{"compound": "clean Ru(0001) surface", "system": "HfCl4 adsorbed on a full inhibitor layer of butyltrihydroxysilane (bound by Si(nBu)(OH)3 → SiC4H11O3* + ½ H2; 5.1 per nm²), surface cell area 1.57 nm²", "method": "transition-state theory on optB88-vdW//r2SCAN+rVV10", "remark": "not checked against measurements; with estimated vibrations", "base-10 logarithm of the rate constant for desorption of the intact molecule in s⁻¹ at 150 °C": 12.0, "base-10 logarithm of the rate constant for desorption of the intact molecule in s⁻¹ at 250 °C": 12.9}
{"compound": "Si(100)(2×1) saturated with one OH/H pair per dimer (all OH on one side of the row)", "system": "(cyclopentadienyl)tris(dimethylamido)hafnium adsorbed, surface cell area 1.18 nm²", "method": "transition-state theory on rev-vdW-DF2//r2SCAN+rVV10", "remark": "not checked against measurements", "base-10 logarithm of the rate constant for desorption of the intact molecule in s⁻¹ at 150 °C": 11.3}
{"compound": "amorphous HfO2 surface bearing 6.7 OH groups per nm²", "system": "MoCl5 adsorbed on a full inhibitor layer of trimethoxy(propyl)silane (bound by Si(nPr)(OMe)3 + H* → SiC5H13O2* + CH4O; 2.5 per nm²), surface cell area 1.19 nm²", "method": "transition-state theory on rev-vdW-DF2//r2SCAN+rVV10", "remark": "not checked against measurements; one patch of a glass that a learned potential made; with estimated vibrations", "base-10 logarithm of the rate constant for desorption of the intact molecule in s⁻¹ at 250 °C": 12.2}
{"compound": "bare TiN(100) surface", "system": "tris(methylcyclopentadienyl)yttrium adsorbed on a full inhibitor layer of aniline (bound by aniline → C6H6N* + ½ H2; 4.5 per nm²), surface cell area 1.78 nm²", "method": "transition-state theory on optB88-vdW//r2SCAN+rVV10", "remark": "not checked against measurements; with estimated vibrations", "base-10 logarithm of the rate constant for desorption of the intact molecule in s⁻¹ at 150 °C": 10.5, "base-10 logarithm of the rate constant for desorption of the intact molecule in s⁻¹ at 250 °C": 12.0, "base-10 logarithm of the rate constant for desorption of the intact molecule in s⁻¹ at 350 °C": 13.0}
{"compound": "amorphous SiO2 with 4.1 OH per nm²", "system": "MoO2Cl2 adsorbed on a full inhibitor layer of octylphosphonic acid (bound by OctPO3H2 + OH* → PC8H18O3* + H2O; 4.1 per nm²), 1.45 nm² cell", "method": "transition-state theory on r2SCAN+rVV10", "remark": "not checked against measurements; one patch of a glass that a learned potential made; the slab has a lower form; with estimated vibrations", "base-10 logarithm of the rate constant for desorption of the intact molecule in s⁻¹ at 250 °C": 12.7}
{"compound": "bare Cu(111)", "system": "(cyclopentadienyl)trimethoxohafnium adsorbed on a full inhibitor layer of acetic acid (bound by AcOH → C2H3O2* + ½ H2; 6.7 per nm²), 1.48 nm² cell", "method": "transition-state theory on optB88-vdW//r2SCAN+rVV10", "remark": "not checked against measurements; with estimated vibrations", "base-10 logarithm of the rate constant for desorption of the intact molecule in s⁻¹ at 150 °C": 12.3}
{"compound": "H-terminated 4H-SiC(0001) (one H per surface Si atom)", "system": "tricarbonyl(2,3-dimethylbutadiene)ruthenium adsorbed, surface cell area 0.98 nm²", "method": "transition-state theory on HSE06-D3(BJ)//r2SCAN+rVV10", "remark": "not checked against measurements; on the hexagonally stacked one of this polytype's two terraces", "base-10 logarithm of the rate constant for desorption of the intact molecule in s⁻¹ at 150 °C": 11.9, "base-10 logarithm of the rate constant for desorption of the intact molecule in s⁻¹ at 250 °C": 13.0}
{"compound": "clean W(110) surface", "system": "tetrakis(ethylmethylamido)hafnium adsorbed on a full inhibitor layer of butanethiol (bound by BuSH → C4H9S* + ½ H2; 6.1 per nm²), surface cell area 1.48 nm²", "method": "transition-state theory on optB88-vdW//r2SCAN+rVV10", "remark": "not checked against measurements; with estimated vibrations", "base-10 logarithm of the rate constant for desorption of the intact molecule in s⁻¹ at 150 °C": 12.2}
{"compound": "amorphous Al2O3 surface bearing 7.2 OH groups per nm²", "system": "diethylzinc adsorbed on a full inhibitor layer of aniline (bound by aniline + OH* → C6H6N* + H2O; 4.5 per nm²), less one molecule per cell,, surface cell area 1.11 nm²", "method": "transition-state theory on rev-vdW-DF2//r2SCAN+rVV10", "remark": "not checked against measurements; crowded by its periodic images; one patch of a glass that a learned potential made; the slab has a lower form; with estimated vibrations", "base-10 logarithm of the rate constant for desorption of the intact molecule in s⁻¹ at 150 °C": 12.5}
{"compound": "a-Si3N4 surface bearing 4.3 NH2 groups and 4.3 NH groups per nm²", "system": "tetrakis(dimethylamido)hafnium adsorbed on a full inhibitor layer of phenol (bound by phenol → C6H5O* + H*; 1.7 per nm²), less one molecule per cell,, surface cell area 1.16 nm²", "method": "transition-state theory on rev-vdW-DF2//r2SCAN+rVV10", "remark": "not checked against measurements; one patch of a glass that a learned potential made; the slab has a lower form; with estimated vibrations", "base-10 logarithm of the rate constant for desorption of the intact molecule in s⁻¹ at 150 °C": 11.9}
{"compound": "native cobalt oxide, modelled as wurtzite CoO(0001) with 5.7 bridging OH/nm²", "system": "tricarbonyl(trimethylenemethane)ruthenium adsorbed on a full inhibitor layer of butanethiol (bound by BuSH + OH* → C4H9S* + H2O; 5.7 per nm²), less one molecule per cell,, surface cell area 1.40 nm²", "method": "transition-state theory on optB88-vdW//r2SCAN+rVV10", "remark": "not checked against measurements; this method nearly closes the oxide's gap; with estimated vibrations", "base-10 logarithm of the rate constant for desorption of the intact molecule in s⁻¹ at 150 °C": 11.1, "base-10 logarithm of the rate constant for desorption of the intact molecule in s⁻¹ at 250 °C": 12.3}